Compound  Space group  Case  Functional  Result  measured
CsLuO2  P4/nmm  -  r2SCAN+rVV10  density 6.91 g/cm³; energy above competing phases 50 meV/atom; cohesive energy 5.67 eV/atom  CsLuO2 (phase not stated): density = 7.8 g/cm³
orthorhombic Br1 Cl3 Cs2 Zn1  Pnma  -  HSEsol  density 3.62 g/cm³; energy above competing phases 7 meV/atom  -
NdPdSi  P63/mmc  -  GGA-PBE  density 7.12 g/cm³; energy above competing phases 34 meV/atom; states at Fermi level 0.83 per eV per atom  -
rhombohedral Al1 Be9 C5  R-3m  -  r2SCAN meta-GGA  density 2.53 g/cm³; cohesive energy 5.32 eV/atom  -
tetragonal Al4 Ce1 Ir1 Si2  P4/mmm  -  GGA-PBE  density 5.72 g/cm³; energy above competing phases -42 meV/atom; cohesive energy 4.95 eV/atom; states at Fermi level 0.71 per eV per atom  -
tetragonal B2 Fe2 Sc1  I4/mmm  -  r2SCAN meta-GGA  density 5.69 g/cm³; energy above competing phases 61 meV/atom; cohesive energy 5.63 eV/atom; states at Fermi level 0.36 per eV per atom  -
trigonal Mn4 O9 Ta2  P-3c1  -  r2SCAN meta-GGA  density 6.93 g/cm³; energy above competing phases -10 meV/atom; cohesive energy 6.14 eV/atom  density = 6.81 g/cm³ (hexagonal, Mn4Nb2O9 type, X-ray density)
CaCr2P2  I4/mmm  -  r2SCAN meta-GGA  density 3.95 g/cm³; energy above competing phases -10 meV/atom; cohesive energy 3.94 eV/atom; states at Fermi level 0.43 per eV per atom  -
tetragonal Cu1 Pr1 Sb2  P4/nmm  -  r2SCAN+rVV10  density 7.70 g/cm³; states at Fermi level 0.287 per eV per atom  -
tetragonal Mo1 O6 Sr2 Ta1  I4/m  -  r2SCAN+rVV10  density 7.05 g/cm³; cohesive energy 6.57 eV/atom  -
trigonal Cd1 F6 K1 Lu1  P-3  -  r2SCAN meta-GGA  density 6.01 g/cm³; cohesive energy 4.73 eV/atom  -
LuH2(BH4)  Pban  -  r2SCAN+D4  density 4.98 g/cm³; energy above competing phases 42 meV/atom  -
B2 ZrPd  -  -  GGA-PBE  density 8.71 g/cm³; cohesive energy 5.54 eV/atom; states at Fermi level 1.20 per eV per atom  -
rhombohedral Br1 Cr2 Cu1 Se3  R-3m  -  r2SCAN meta-GGA  density 5.48 g/cm³; energy above competing phases 41 meV/atom; cohesive energy 3.55 eV/atom; states at Fermi level 0.03 per eV per atom  -
cubic Te1 Zn1  F-43m  -  r2SCAN+rVV10  density 5.70 g/cm³; energy above competing phases -363 meV/atom; cohesive energy 2.63 eV/atom  density = 5.7 g/cm³ (zincblende), cohesive energy = 2.28 eV per atom (heats of formation)
rhombohedral Br3 Li1 Pb1  R-3  -  r2SCAN+rVV10  density 5.09 g/cm³; energy above competing phases 48 meV/atom; cohesive energy 3.11 eV/atom  -
rhombohedral Ir9 La1 Y2  R-3m  -  r2SCAN meta-GGA  density 15.88 g/cm³; cohesive energy 6.99 eV/atom; states at Fermi level 0.97 per eV per atom  -
tetragonal H2 In1 Rb1  I4$_1$/amd  -  r2SCAN meta-GGA  density 3.62 g/cm³; energy above competing phases 26 meV/atom; cohesive energy 2.17 eV/atom  -
Ni2ZrSn  Fm-3m  -  GGA-PBE  density 8.63 g/cm³; energy above competing phases 51 meV/atom; cohesive energy 5.22 eV/atom; states at Fermi level 0.55 per eV per atom  density = 8.82 g/cm³ (MnCu2Al type (Heusler), X-ray density, X-ray powder diffraction)
Mn2Sn3  C2/m  -  r2SCAN meta-GGA  density 7.07 g/cm³; energy above competing phases 84 meV/atom; cohesive energy 3.21 eV/atom; states at Fermi level 0.43 per eV per atom  -
tetragonal Nb1 O3 Rb1  I4/m  -  r2SCAN meta-GGA  density 2.56 g/cm³; energy above competing phases 162 meV/atom; cohesive energy 5.71 eV/atom  -
tetragonal Au1 Cs2 I6 Li1  I4/mmm  -  r2SCAN meta-GGA  density 4.75 g/cm³; energy above competing phases 53 meV/atom; cohesive energy 2.41 eV/atom  -
2H-WS$_2$  -  -  r2SCAN meta-GGA  density 7.19 g/cm³; energy above competing phases -907 meV/atom; cohesive energy 5.53 eV/atom  density = 7.5 g/cm³ (hexagonal, 298 K), cohesive energy = 5.71 eV per atom (heats of formation)
hexagonal Au3 Sr1  P6$_3$/mmc  -  GGA-PBE  density 11.88 g/cm³; energy above competing phases 99 meV/atom; cohesive energy 3.19 eV/atom; states at Fermi level 0.34 per eV per atom  -
tetragonal Cu1 La1 O4 Sr1  I4mm  spin polarization neglected  r2SCAN meta-GGA  density 6.41 g/cm³; cohesive energy 5.47 eV/atom; states at Fermi level 0.252 per eV per atom  -
tetragonal B1 Mg2 Ni5 Zn1  I4/mmm  -  r2SCAN meta-GGA  density 6.65 g/cm³; energy above competing phases 67 meV/atom; cohesive energy 4.02 eV/atom; states at Fermi level 0.38 per eV per atom  -
tetragonal Al1 K1 O2  I-42d  -  r2SCAN meta-GGA  density 2.84 g/cm³; energy above competing phases -146 meV/atom; cohesive energy 5.34 eV/atom  -
tetragonal Cl9 Pd2 Rb5  I4/mmm  -  r2SCAN+rVV10  density 3.42 g/cm³; energy above competing phases 12 meV/atom; cohesive energy 3.29 eV/atom  -
hexagonal Be2 Os1  P-62m  -  GGA-PBE  density 10.52 g/cm³; cohesive energy 5.20 eV/atom; states at Fermi level 0.39 per eV per atom  -
trigonal Co5 Cu2 Li2 O10  P-3m1  -  r2SCAN meta-GGA  density 5.78 g/cm³; energy above competing phases 42 meV/atom; cohesive energy 4.68 eV/atom; states at Fermi level 0.16 per eV per atom  -
ReC  Pmma  -  GGA-PBE  density 12.00 g/cm³; energy above competing phases 876 meV/atom; cohesive energy 6.98 eV/atom; states at Fermi level 0.60 per eV per atom  -
trigonal Li1 Lu1 S2  P-3m1  -  r2SCAN+rVV10  density 5.28 g/cm³; energy above competing phases 47 meV/atom; cohesive energy 5.15 eV/atom  -